Simulation summary

Task: estimate the AFQMC on cohesion (with the RPA's size correction) result for SrAg₂Se₂ [P-3m1].
Answer: auxiliary-field QMC cohesive energy E_coh 3.50 eV per atom and relative correlation contribution to the cohesive energy 39 %

Task: estimate the DFT-PBEsol result for Zr₂ReIn [P4/mmm].
Answer: shear modulus 64 GPa and Young's modulus of elasticity 167 GPa